Calculated properties

- Mg3RuPd2InGe2 (Amm2): AM05 density of electronic states g(E) within roughly 0.2 eV on either side of the Fermi level 0.430 states/eV per atom